Calculated properties

ordered Sn₀.₃Ge₀.₄Si₀.₃ in Imm2, no. 44, Sb-on-Sn substitution (Sb_Sn) (site 2 of 3), 1 out of 9
functional: HSE
remark: doubtful: it includes the strain energy of another functional's geometry
ΔE_sub: 0.90 eV

In₅AlP₃Sb₃ in Cm, no. 8, neutral antisite P on the In sublattice (P_In) (site 3 of 5), 36-site supercell
functional: r²SCAN
average outward displacement of the defect's nearest neighbors: -0.127 Å
largest atomic shift in the host crystal: 0.325 Å